{"compound": "In-Ga-Zn oxide (amorphous, 2:1:2 metal atomic ratio)", "system": "In atom (neighbours O at 2.05, 2.07, 2.13, 2.26, 2.27 and 2.45 Å; nearest metal Ga at 3.07 Å; 3.56 Å from the defect) at an O vacancy holding two H (charge +1; as two H on metals; the missing O was bonded to 3 In and 1 Zn; nearest metals In at 2.0 Å, Zn at 2.1 Å, In at 2.3 Å, In at 2.5 Å and Zn at 3.6 Å)", "method": "HSE06 on r2SCAN geometries", "remark": "a learned potential made the glass; the structure isn't a minimum in HSE06; this form is never the stable one in HSE06", "net s spin on the atom (in its PAW sphere) [electrons]": -0.002, "net p spin on the atom (in its PAW sphere) [electrons]": -0.001, "net d spin on the atom (in its PAW sphere) [electrons]": 0.001}
{"compound": "amorphous In-Zn oxide (In:Zn = 2:1)", "system": "O atom (bonded to 3 In and 1 Zn; 2.65 Å from the defect) at interstitial H (charge -1; as a hydroxyl; nearest metals Zn at 2.6 Å, In at 2.7 Å, In at 2.8 Å, Zn at 2.9 Å and In at 3.1 Å)", "method": "DFT-r2SCAN", "remark": "such values missed their lab check; a learned potential made the glass; it may ionize in a larger cell; metals trap two of the electrons, and in HSE06 such forms are almost never as stable as charge +1", "quadrupole coupling C_Q of ¹⁷O [MHz]": 3.63, "field-gradient asymmetry η": 0.66}
{"compound": "pristine Ru(0001)", "system": "reaction [C6H17N2Si]* + Ru(dmpd)2 → dmpd* + [C6H17N2Si]Ru(dmpd)* (Ru(dmpd)2 = bis(2,4-dimethylpentadienyl)ruthenium) at a full inhibitor layer of bis(dimethylamino)dimethylsilane (bound by SiMe2(NMe2)2 → SiC6H17N2* + ½ H2; 1.9 per nm²), 1.57 nm² cell, gas at 10 Pa", "method": "transition-state theory on r2SCAN+rVV10", "remark": "not checked against measurements; from a constrained structure, not a true saddle; the final products' energy is unknown; with estimated vibrations", "log10 of the net rate per site in s⁻¹, ignoring competing reactions (150 °C)": -34.9, "log10 of the net rate per site in s⁻¹, ignoring competing reactions (250 °C)": -28.8, "log10 of the net rate per site in s⁻¹, ignoring competing reactions (350 °C)": -24.6}
{"compound": "Si:ZrO2 (monoclinic P21/c, 12.5% cation substitution, adjacent cation planes ⊥ polar-phase a axis filled in sequence)", "system": "stress-free, Zr28Si4O64 cell", "method": "r2SCAN+rVV10", "remark": "not checked against measurements", "energy relative to the polar Pca21 phase [meV per formula unit]": -15.2}
{"compound": "Ga2O3 (amorphous)", "system": "Ga atom (bonded to 5 O; 2.62 Å from the defect) at interstitial H (charge -1; as a hydroxyl; nearest metals Ga at 2.6 Å, Ga at 2.6 Å, Ga at 2.8 Å, Ga at 2.8 Å and Ga at 2.9 Å)", "method": "HSE06 on r2SCAN geometries", "remark": "such values missed their lab check; a learned potential made the glass; metals trap two of the electrons, and in HSE06 such forms are almost never as stable as charge +1", "quadrupole coupling C_Q of ⁷¹Ga [MHz]": -17.8}
{"compound": "trigonal LiNbO3", "system": "La incorporated on the Nb sublattice (LaNb)", "method": "r2SCAN with HSE06 band edges", "remark": "less sure for a partly filled d or f shell; the host's gap is unsure", "transition level above valence band (+2/-2) [eV]": 1.56, "transition level below conduction band (+2/-2) [eV]": 3.47}
{"compound": "gas-phase ion-pair formation e⁻ + MoO2Cl2(OMe2) → MoO2Cl(OMe2)⁺ + Cl⁻ + e⁻", "method": "B2GP-PLYP-D3(BJ)//ωB97X-D3(BJ)", "remark": "not checked against measurements", "thermochemical threshold energy at 0 K [eV]": 7.12}
{"compound": "amorphous In-Ga-Zn oxide (In:Ga:Zn = 1:1:2)", "system": "O atom (neighbours Ga at 1.88 Å (which has 4 O), Zn at 1.96 Å (4 O), In at 2.16 Å (4 O), Zn at 2.28 Å (4 O); 2.61 Å from the defect) at an O vacancy holding one H (charge +1; as H on metal; the missing O was bonded to 1 In, 1 Ga and 1 Zn; nearest metals Ga at 1.6 Å, In at 2.1 Å, Zn at 2.4 Å, Zn at 3.2 Å and Zn at 3.3 Å)", "method": "DFT-r2SCAN", "remark": "not checked against measurements; a learned potential made the glass; without the cell's charged background, about 0.2 eV higher per unit of positive charge; with the core hole its sign may differ", "initial-state O 1s binding-energy shift (relative to its element's mean in the defect-free film) [eV]": 0.82, "initial-state O 1s binding-energy shift (relative to the same atom without the defect) [eV]": 0.57}
{"compound": "InGaZnO4 (amorphous, 6.9 surface OH per nm²)", "system": "reacted TaCl5 (split into Cl4Ta (on In and O) and Cl (on Ga)), coverage 0.86 per nm²", "method": "r2SCAN on r2SCAN+rVV10 geometries", "remark": "one small patch, and a learned potential made the glass; the surface is metastable, as it has a lower form; other products may be lower", "shift of the vacuum level by the adsorbate (relative to the adsorbate-free surface) [eV]": 1.25}
{"compound": "wurtzite AlN with B on 8.33% of the cation sites, with the dopants filling adjacent basal planes in turn", "system": "stress-free, Al44B4N48 cell, uniform polarization reversal through the layered hexagonal structure", "method": "DFT-r2SCAN", "remark": "the same calculation in r2SCAN+rVV10 missed its lab check; real films switch at far lower fields", "intrinsic coercive field from the path's steepest slope (forward) [MV/cm]": 35.5, "intrinsic coercive field from the path's steepest slope (backward) [MV/cm]": 35.4}
{"compound": "HCOOH adsorbed on Rh(111) already carrying 4.0 CH3C adsorbates per square nanometre", "system": "1.01 nm² cell", "method": "r2SCAN+rVV10//rev-vdW-DF2", "remark": "the same calculation in rev-vdW-DF2 missed its lab check on clean surfaces; the slab's lower magnetic state isn't used", "adsorption energy (negative if bound) [eV]": -0.91}
{"compound": "isolated slab with 7 metal-atom layers built from bulk P21/c ZrO2 in the (110) orientation", "system": "bare", "method": "r2SCAN+rVV10", "remark": "not checked against measurements", "mean bond length in cation layer 1 (counted from the face with the higher vacuum level) [Å]": 2.051, "mean bond length in cation layer 2 (counted from the face with the higher vacuum level) [Å]": 2.154, "mean bond length in cation layer 3 (counted from the face with the higher vacuum level) [Å]": 2.143, "mean bond length in cation layer 4 (counted from the face with the higher vacuum level) [Å]": 2.142, "mean bond length in cation layer 5 (counted from the face with the higher vacuum level) [Å]": 2.136, "mean bond length in cation layer 6 (counted from the face with the higher vacuum level) [Å]": 2.138}
{"compound": "a shorted capacitor of wurtzite AlN (0001) between RuAl(110) electrodes", "system": "8 cation planes thick, CsCl-type RuAl strained to fit the film, abrupt single-domain model, planes counted from the interface that the polarization points away from", "method": "r2SCAN+rVV10", "remark": "not checked against measurements; the electrode is strained by up to 6.2%; an electrode reconstructed", "mean cation Bader charge in cation plane 7 [e]": 2.39, "mean cation Bader charge in cation plane 8 [e]": 2.21}
{"compound": "Cu/Cu(100), single adatom at a close-packed step with alternating Cu and Ge edge atoms", "method": "transition-state theory on RPBE with r2SCAN+rVV10's prefactor", "remark": "the same calculation in r2SCAN+rVV10 missed its lab check on barriers; the added element's arrangement is assumed", "rate per path of hopping along the step's foot (25 °C) [s⁻¹]": 1.4e+07, "rate per path of hopping along the step's foot (100 °C) [s⁻¹]": 1.7e+08, "rate per path of hopping along the step's foot (250 °C) [s⁻¹]": 3e+09, "rate per path of hopping along the step's foot (400 °C) [s⁻¹]": 1.5e+10}
{"compound": "amorphous Al2O3 with 7.2 OH per nm²", "system": "reaction MoOF4 → MoOF3* + F* at a full inhibitor layer of acetic acid (bound by AcOH + OH* → C2H3O2* + H2O; 5.4 per nm²), less one molecule per cell,, 1.11 nm² cell, gas at 10 Pa", "method": "transition-state theory on r2SCAN+rVV10", "remark": "not checked against measurements; one patch of a glass that a learned potential made; the reference layer relaxed to a lower form; the slab has a lower form; with estimated vibrations", "log10 of the prefactor of the reaction from the adsorbed state in s⁻¹ (400 °C)": 13.2, "log10 of the rate constant of the reaction from the adsorbed state in s⁻¹ (400 °C)": 3.4}
{"compound": "MgCl2(10-14)", "system": "reaction Mg(CH3CN)2* + 2 Cl* → Mg vacancy + MgCl2(CH3CN)2(g) at a top Mg atom (originally bonded to 5 Cl), 1.56 nm² cell", "method": "HSE06-D3(BJ)//r2SCAN+rVV10", "remark": "not checked against measurements; a state may be metastable", "desorption energy of the etch product [eV]": 3.06}
{"compound": "Ta2B", "space_group": "I4/mcm", "system": "r2SCAN structure", "method": "HSE06 + Boltzmann transport with a constant mean free path", "remark": "the same calculation in r2SCAN missed its lab check; the lattice has imaginary phonons at 295 K in one or more functionals; so anisotropic that a polycrystal's value can lie far from the mean", "ordinary weak-field Hall coefficient at 295 K (negative if electron-like) (field along a) [×10⁻¹⁰ m³/C]": -1.45, "ordinary weak-field Hall coefficient at 295 K (negative if electron-like) (field along c) [×10⁻¹⁰ m³/C]": 1.02, "ordinary weak-field Hall coefficient at 295 K (negative if electron-like) (averaged over directions) [×10⁻¹⁰ m³/C]": -0.628}
{"compound": "gaseous ZrCl(OEt)", "system": "name: chloro(ethoxo)zirconium", "method": "ωB97X-D3(BJ)", "remark": "a ground state's spin is unsure", "Hirshfeld charge on the Zr atom [e]": 0.47, "Hirshfeld charge on the Cl atom [e]": -0.28, "Hirshfeld charge on the ethoxo ligand [e]": -0.19, "Hirshfeld spin population on the Zr atom": 1.93, "Hirshfeld spin population on the Cl atom": 0.04, "Hirshfeld spin population on the ethoxo ligand": 0.04}
{"compound": "Nb3Ga2", "space_group": "P4/mbm", "system": "r2SCAN structure", "method": "r2SCAN with spin–orbit coupling", "mean Fermi velocity [×10⁵ m/s]": 4.99}
{"compound": "pristine Pt(111)", "system": "tetrakis(dimethylamido)hafnium adsorbed on a full inhibitor layer of ethanol (bound by EtOH → C2H5O* + ½ H2; 4.2 per nm²), less one molecule per cell,, 1.67 nm² cell", "method": "transition-state theory on rev-vdW-DF2//r2SCAN+rVV10", "remark": "not checked against measurements; with estimated vibrations", "Arrhenius activation energy of molecular desorption (250 °C) [eV]": 1.16, "log10 of the rate constant of molecular desorption in s⁻¹ (150 °C)": 9.1, "log10 of the rate constant of molecular desorption in s⁻¹ (250 °C)": 11.8}
{"compound": "a free-standing (001) film of 10 cation layers cut from rutile (P42/mnm) TiO2", "system": "at +2% biaxial strain, bare", "method": "r2SCAN+rVV10", "remark": "not checked against measurements", "in-plane stress along the cell's 4.68 Å edge (of the equally strained bulk crystal, positive if tensile) [GPa]": 7.26, "in-plane stress perpendicular to the cell's 4.68 Å edge (of the equally strained bulk crystal, positive if tensile) [GPa]": 7.26, "in-plane shear stress magnitude along the cell's 4.68 Å edge (of the equally strained bulk crystal) [GPa]": 0.17, "surface stress along the cell's 4.68 Å edge (positive if tensile) [N/m]": 0.44, "surface stress perpendicular to the cell's 4.68 Å edge (positive if tensile) [N/m]": 0.43, "magnitude of the shear surface stress along the cell's 4.68 Å edge [N/m]": 0.01}
{"compound": "gaseous SiH2I", "system": "name: iodosilyl radical", "method": "ωB97X-D3(BJ)", "Hirshfeld charge on the Si atom [e]": 0.19, "Hirshfeld charge on each H atom [e]": -0.06, "Hirshfeld charge on the I atom [e]": -0.07, "Hirshfeld spin population on the Si atom": 0.75, "Hirshfeld spin population on each H atom": 0.05, "Hirshfeld spin population on the I atom": 0.14}
{"compound": "In-Ga-Zn oxide (amorphous, 4:1:1 metal atomic ratio)", "system": "O atom (bonded to 3 In and 1 Zn at 1.91 to 2.22 Å), defect-free, quenched sample 1", "method": "HSE06 on r2SCAN geometries", "remark": "such values missed their lab check; a learned potential made the glass", "quadrupole coupling C_Q of ¹⁷O [MHz]": -2.42}
{"compound": "Nb(110) at a terrace loading of 3.3 F/nm²", "system": "etch step *NbF3 + *F → NbF4(g) (the Nb is an adatom, and takes F from the terrace), 1.23 nm² cell", "method": "r2SCAN+rVV10", "remark": "not checked against measurements; a higher saddle may lie on the way; the product is barely a minimum", "reverse barrier (from the adsorbed products) [eV]": 0.00}
{"compound": "RuAl", "space_group": "Pm-3m", "system": "in uniaxial strain normal to (111), lateral lattice held", "method": "DFT-r2SCAN", "remark": "run without spin, though a magnetic state lies lower at the highest stress; past the first instability in r2SCAN", "true tensile stress (at 18% tensile strain) [GPa]": 32.5, "true tensile stress (at 21% tensile strain) [GPa]": 33.2, "true tensile stress (at 24% tensile strain) [GPa]": 33.3, "true tensile stress (at 27% tensile strain) [GPa]": 33.3, "true tensile stress (at 30% tensile strain) [GPa]": 33.4, "true tensile stress (at 33% tensile strain) [GPa]": 33.4}
{"compound": "wurtzite AlN", "space_group": "P63mc", "system": "B on Al's site next to Be on Al's site, charge -1, C1 symmetry, atom: the defect's Be, with 4 N as neighbours", "method": "DFT-r2SCAN", "single-atom (Einstein) wavenumber (stiffest axis, with all other atoms held) [cm-1]": 571, "single-atom (Einstein) wavenumber (middle axis, with all other atoms held) [cm-1]": 543, "single-atom (Einstein) wavenumber (softest axis, with all other atoms held) [cm-1]": 442}
{"compound": "a-HfO2 with an OH site density of 6.7 sites/nm²", "system": "reaction [C2H5O]* + MoCl5 → Cl* + [C2H5O]MoCl4 at a full inhibitor layer of ethanol (bound by EtOH + OH* → C2H5O* + H2O; 5.9 per nm²), less one molecule per cell,, 1.19 nm² cell", "method": "optB88-vdW//r2SCAN+rVV10", "remark": "not checked against measurements; a structure isn't fully relaxed; from a constrained structure, not a true saddle; one patch of a glass that a learned potential made; the top may be a constrained point on the way into the layer", "transition-state energy (relative to the separated reactants) [eV]": -0.34}
{"compound": "amorphous In-Ga-Zn oxide (In:Ga:Zn = 1:3:6)", "system": "Zn atom (bonded to 4 O; 3.84 Å from the defect) (the lower in coupling of 2 such) at an O vacancy holding one H (charge -1; as H on metal; the missing O was bonded to 2 Ga and 1 Zn; nearest metals Ga at 1.8 Å, Zn at 2.0 Å, Ga at 2.4 Å, Zn at 2.5 Å and Zn at 3.1 Å)", "method": "HSE06 on r2SCAN geometries", "remark": "such values missed their lab check; a learned potential made the glass; it may ionize in a larger cell; metals trap two of the electrons, and in HSE06 such forms are almost never as stable as charge +1", "quadrupole coupling C_Q of ⁶⁷Zn [MHz]": -18.0}
{"compound": "LuTe3", "space_group": "Cmcm", "system": "r2SCAN structure, axes a < c < b", "method": "r2SCAN + Boltzmann transport with a constant mean free path", "remark": "not checked against measurements; without dispersion, so weakly bound layers or chains may lie too far apart", "transverse orbital magnetoresistance Δρ/ρ (averaged over three axes, with field times mean free path at 100 T nm) [%]": 1.5, "transverse orbital magnetoresistance Δρ/ρ (averaged over three axes, with field times mean free path at 1000 T nm) [%]": 80, "longitudinal orbital magnetoresistance Δρ/ρ (averaged over three axes, with field times mean free path at 100 T nm) [%]": 0.68, "longitudinal orbital magnetoresistance Δρ/ρ (averaged over three axes, with field times mean free path at 1000 T nm) [%]": 16}
{"compound": "diamond cubic Si", "space_group": "Fd-3m", "system": "Se on Si's site next to interstitial O, charge +2, Cs symmetry", "method": "DFT-r2SCAN", "mean distance from O to 2 Si neighbours (for the defect's O, 64-site cell, one k-point) [Å]": 1.613, "net spin moment [μB]": 0}
{"compound": "In-Ga-Zn oxide (amorphous, 2:3:1 metal atomic ratio)", "system": "O atom (neighbours Ga at 1.83 Å (which has 4 O), Zn at 1.93 Å (5 O), In at 2.09 Å (4 O); 3.13 Å from the defect) at an O vacancy (charge +1; the missing O was bonded to 3 In; nearest metals In at 2.0 Å, In at 2.1 Å, In at 2.5 Å, Zn at 3.4 Å and Ga at 3.5 Å)", "method": "DFT-r2SCAN", "remark": "not checked against measurements; a learned potential made the glass; this form is never the stable one in HSE06", "isotropic ¹⁷O hyperfine coupling [MHz]": -38.9, "principal ¹⁷O hyperfine value (smallest in size) [MHz]": -29.0, "principal ¹⁷O hyperfine value (middle in size) [MHz]": -29.0, "principal ¹⁷O hyperfine value (largest in size) [MHz]": -58.7}
{"compound": "clean TiN (100) facet", "system": "reaction MoCl5 → MoCl4* + Cl*, 1.16 nm² cell", "method": "rev-vdW-DF2//r2SCAN+rVV10", "remark": "not checked against measurements", "reaction energy (from the separated reactants to the adsorbed products) [eV]": -5.97}